{"formula": "Zn2SeS", "sg": "P-4m2", "case": "+2% biaxial strain in the (001) plane, other dimensions held", "xc": "PBEsol", "mean distance to the nearest neighbour [Å]": 2.392, "shortest distance from Se to its first shell of neighbours [Å]": 2.455, "longest distance from Se to its first shell of neighbours [Å]": 2.455}